Computed values

| Compound | Symmetry | System | Functional | Remark | Result |
|---|---|---|---|---|---|
| c-In2O3 | - | substitutional gallium impurity at the indium site, 6-fold O-coordinated In site, mean distance 2.18 Å, total magnetic moment 1 μB for q = +1 and 0 μB for q = 0 | DD-r²SCAN | such barriers missed their lab check, and real ones can be far lower | E_b,n (classical, CC diagram, q = +1 before capture) 0.34 eV |
| InGaZnO4 in the amorphous phase | - | O atom (bonded to 1 In, 1 Ga and 2 Zn; 2.62 Å from the defect) at an O vacancy holding one H (charge +1; as H on metal; the missing O was bonded to 1 In and 3 Zn; nearest metals Zn at 1.8 Å, Zn at 2.0 Å, In at 2.2 Å, Zn at 2.6 Å and Ga at 3.3 Å) | r²SCAN | such values missed their lab check; a learned potential made the glass | ¹⁷O quadrupole coupling constant (C_Q) 2.45 MHz; quadrupolar asymmetry parameter η_Q 0.65 |
| SiI3OH* → SiI3* + OH* on Si-terminated tetragonal MoSi2(112) | - | - | harmonic transition-state theory on r²SCAN+rVV10//rev-vdW-DF2 | the same calculation in rev-vdW-DF2 missed its lab check on barriers; only an estimate, as no saddle converged; further bonds break past the saddle | log10 of the forward rate coefficient in s⁻¹ at 200 °C 9.3; log10 of the forward rate coefficient in s⁻¹ at 300 °C 10.0; log10 of the forward rate coefficient in s⁻¹ at 400 °C 10.5; common logarithm of the rate constant of the back reaction in s⁻¹ per site, at 300 °C and unit coverages -2.0; base-10 logarithm of the reactive sticking coefficient at 300 °C -0.8 |
| CN adsorbate on Ru(10-11) | - | - | rev-vdW-DF2 | - | q_Bader(ads) -0.88 e; work function shift on adsorption at 1 adsorbate per 0.93 nm² 0.19 eV; largest harmonic frequency of the adsorbed species 1362 cm-1 |
| InP | - | substitutional sodium impurity at the indium site, energetically preferred configuration in each charge state | DD-r²SCAN | - | relaxation volume in charge state -2 with the Fermi level at the valence band maximum 6.9 Å^3; V_rel (q = -2, E_F = CBM) -21.2 Å^3; sensitivity of the defect formation energy to biaxial tensile strain in the (001) plane, charge state -2, electron chemical potential at the VBM -28 meV/%; linear coefficient of E_f(ε) for uniaxial stress in the [110] direction, ε > 0 in tension, charge state -2, ε_F at the VBM -14 meV/% |
| quartz (SiO2) | P3_221 | complex formed by a substitutional fluorine impurity at the oxygen site and a substitutional arsenic impurity at the silicon site, charge +1, spin 1/2, about C1 symmetry, nucleus: O with 1 Si at 1.66 Å and 1 As at 1.72 Å, 1.72 Å from the atom with the most spin | HSE | this charge is never the stable one | principal component of A(¹⁷O) with the smallest absolute value 4.30 MHz; principal component of A(¹⁷O) with the second-largest magnitude 4.93 MHz; ¹⁷O A-tensor eigenvalue of largest magnitude -73.6 MHz; core contribution to the ¹⁷O Fermi contact term 20.7 MHz |
| adsorbed CH layer on Mo–N-terminated β-phase Mo2N(001) | - | cell cross-section 1.08 nm^2 | rev-vdW-DF2 | the surface itself rearranges | φ (coverage 13.0 nm⁻²) 3.77 eV; average net Bader charge on each adsorbate at 13.0 nm^-2 -0.44 e |
| initially bare Si0.5Ge0.5(100), with buckled dimers (p(2×2)), after adsorbing 4.9 Br per nm² | - | removal of one surface atom as SiBr(g), 1.23 nm² cell | rev-vdW-DF2//r²SCAN+rVV10 | not checked against measurements; an upper bound; one random arrangement of the alloy | removal energy at the easiest site found, with any ligands taken from the surface 4.29 eV |
| gaseous BH2F | - | name: fluoroborane | ωB97M-V//ωB97X-D3(BJ) | - | energy change of the cation on relaxation from the neutral geometry -0.58 eV |
| charge-compensated Y-doped tetragonal HfO2 (P42/nmc) with Y on 6.25% of cation sites and vacancies on 1.56% of O sites | - | epitaxially strained to the (001) plane of the polar phase at +2% biaxial strain, in its own lowest-energy orientation, single Hf30Y2O63 SQS | r²SCAN+rVV10 | not checked against measurements; the tetragonal cell is distorted, and is tetragonal only on average | ε_∞ (mean) 4.54 |
| gas-phase dissociative electron attachment e⁻ + RhCp(OH2) → Rh(OH2)⁻ (as loosely held pieces) + Cp | - | - | r²SCAN-D4//ωB97X-D3(BJ) | not checked against measurements | thermodynamic energy threshold E_thr at 0 K 2.36 eV |
| amorphous oxide with a metal composition of In:Ga:Zn = 1:1:2 | - | Zn atom (bonded to 4 O; 2.48 Å from the defect) at interstitial H (charge -1; as H on metal; nearest metals Zn at 1.7 Å, In at 2.0 Å, Zn at 2.5 Å, Ga at 3.1 Å and Zn at 3.1 Å) | HSE06 on r²SCAN geometries | such values missed their lab check; a learned potential made the glass; usually not the lowest form at this charge | ⁶⁷Zn quadrupole coupling C_Q (eQV_zz/h) 24.2 MHz |
| h-BN | P6_3/mmc | substitutional aluminum impurity at the boron site, at the measured lattice, charge 0, atom: N with 3 B at 1.50 Å and 1 Al at 2.09 Å, 2.1 Å from the defect | PBEsol ΔSCF on r²SCAN geometries | such values missed their lab check | N 1s binding energy shift with respect to the pristine bulk 1.25 eV |
| Si | - | complex formed by an interstitial chromium atom and an aluminum substitutional, charge 0, spin 5/2, about C3v symmetry, nucleus: Si with 4 Si at 2.32 to 2.36 Å, 4.83 Å from the atom with the most spin, mean of 3 alike | PBEsol on HSE06 geometries | - | ∫(ρ↑ − ρ↓) dV over the atom's Voronoi cell 0.026 electrons |
| Mo + Ru system (two neutral atoms in free space) | - | lowest-energy state found, zero impact parameter, as a function of c.m. collision energy | scalar-relativistic Hartree-Fock | not checked against measurements | minimum interatomic separation R_min in a collision at 10 eV 1.599 Å; minimum interatomic separation R_min in a collision at 30 eV 1.363 Å; minimum interatomic separation R_min in a collision at 100 eV 1.122 Å; minimum interatomic separation R_min in a collision at 300 eV 0.907 Å; minimum interatomic separation R_min in a collision at 1000 eV 0.680 Å; minimum interatomic separation R_min in a collision at 3000 eV 0.4817 Å |
| gaseous GeOCl | - | name: chlorooxogermanium | binary-encounter-Bethe (BEB) theory on Hartree-Fock orbitals with an ωB97M-V threshold | its ionization threshold is unsure | peak electron-impact TICS 7.18 Å² |
| Si-terminated Mo3Si(110) slab with one Ta atom substituted for Si in its uppermost atomic plane | - | - | rev-vdW-DF2 | this method missed its lab check on pure metals | reaction energy ΔE for host + Ta(s) → Ta-substituted host + Si(s) 2.33 eV; E_seg (vs. equivalent site 3.2 Å deep, negative when this site is preferred) 0.65 eV |
| aq. reaction producing CH3COOH + Ge(OH)(SiH3)2(OSiH3) from CH3C(O)OOH + Ge(OH)(SiH3)3 | - | pure water as a continuum only, non-dissociated solutes at 1 mol/L | ωB97M-V/SMD//B3LYP-D4 | checked against only a few measurements | Gibbs free energy of reaction at 25 °C -444.1 kJ mol⁻¹; electronic energy of reaction -450.5 kJ mol⁻¹ |
| CHCNCH(ads) → CHNC(ads) + CH(ads) on Ir(111) | - | - | rev-vdW-DF2 | not checked against measurements | ΔE_r (each adsorbed species calculated separately) 0.04 eV |
| the gas-phase reaction SiCl3CH3 → SiCl2CH3 + Cl | - | - | a collision-limit estimate on ωB97M(2)//PBE0-D3(BJ) with Lindemann falloff | not checked against measurements | upper-limit log10 k (k in s⁻¹) at 300 °C with 100 Pa of N2 as bath gas -25.2 |
| NH3 adsorbed on the amorphous Al2O3 surface carrying 7.2 OH per square nanometre | - | 0.90 intact molecules per nm² | RPBE-D3//r²SCAN+rVV10 | not checked against measurements; one small patch, and a learned potential made the glass; the surface is metastable, as it has a lower form | adsorption energy (negative if bound) -1.10 eV |
| the reaction WH2Cp2* → WH2(Cp)* + (Cp)* on W(110) | - | - | optB88-vdW//rev-vdW-DF2 | the same calculation in rev-vdW-DF2 missed its lab check; the barrier may be too low, as DFT didn't follow the whole path; the barrier may be far too high, as the path may not begin at the reactant's lowest pose; it probably has a faster way to split | activation barrier relative to the adsorbed reactant 0.52 eV; E_a,app (from the gas-phase reactant) -4.29 eV |
| bare Rh(111) | - | O atom (in CO; bonded to C) of reacted Co(CO)3(NO) (split into C2CoNO3 (on Rh) and CO (on Rh)), coverage 1.01 per nm² | r²SCAN ΔSCF on r²SCAN+rVV10 geometries | not checked against measurements; other products may be lower | O 1s binding energy shift relative to O bonded to C in gas-phase Co(CO)3(NO) (work function of the adsorbate-free surface added) -4.63 eV; O 1s CLS in the initial-state approximation, relative to O bonded to C in gas-phase Co(CO)3(NO), after addition of the adsorbate-free slab's work function -1.24 eV; O 1s core-level shift minus its initial-state part, both relative to O bonded to C in gas-phase Co(CO)3(NO) and with the adsorbate-free surface work function added -3.39 eV |
| amorphous Ga-Zn oxide (Ga:Zn = 1:5) | - | interstitial H (charge 0; as H on metal; nearest metals Zn at 1.7 Å, Zn at 1.7 Å, Ga at 2.9 Å, Zn at 3.0 Å and Zn at 3.1 Å) | r²SCAN | not checked against measurements; a learned potential made the glass; the structure isn't a minimum in HSE06; this form is never the stable one in HSE06 | standard deviation of the complete electron paramagnetic resonance line shape from hyperfine coupling to indium, gallium and hydrogen nuclei 6.6 mT; residual In, Ga and H hyperfine-induced ESR width without the dominant nucleus (SD of the full spectrum about its centre) 0.8 mT; spin delocalization (participation ratio, fraction of the ~150-atom cell) 0.089 |